TaIrB3 (Cmcm)
functional: r²SCAN
density: 14.13 g/cm³
energy above competing phases: 91 meV/atom
cohesive energy: 7.21 eV/atom
states at Fermi level: 0.24 per eV per atom

Ca11Pt2Ge17O48 (P1)
functional: HSE
magnetic moment: 0.00 μB/atom